Simulation summary

| Formula | Space group | Method | Average volume per atom [A^3/atom] |
|---|---|---|---|
| Y2ThTe3 | P-6m2 | r²SCAN+rVV10 | 30.0 |